Calculated properties

Calculations on the O atom (of those within 4 Å) whose 1s level changes most at interstitial H (charge -1) in amorphous InGaZnO₄ generated with a cooling rate of 270 K/ps with LAK on r²SCAN geometries (remark: such values missed their lab check; a learned potential made the glass; some sites aren't minima in HSE06; some sites include a lasting rearrangement of the glass; most sites probably have a lower form) yield an absolute value of C_Q(¹⁷O), averaged over the 3 sites with 1 In + 2 Ga coordination of 5.09 MHz, a size of the quadrupole coupling C_Q of ¹⁷O (mean over the 4 sites where it's bonded to 1 In, 1 Ga and 1 Zn) of 5.29 MHz and a size of the quadrupole coupling C_Q of ¹⁷O (mean over the 4 sites where it's bonded to 1 In, 1 Ga and 2 Zn) of 2.56 MHz.
Calculations on the complex formed by a boron dopant on a silicon site and interstitial sodium (B(Si)–Naᵢ) in α-quartz SiO₂ (P3₂21) (charge +1, C1 symmetry, atom: the defect's B, with 3 O as neighbours) with r2SCAN yield a largest principal self-force constant with all other atoms frozen of 56.3 eV/Å², an on-site force constant along the intermediate principal axis (all other atoms fixed) of 44.7 eV/Å² and a self-force constant along the softest principal axis with the rest of the lattice frozen of 13.1 eV/Å².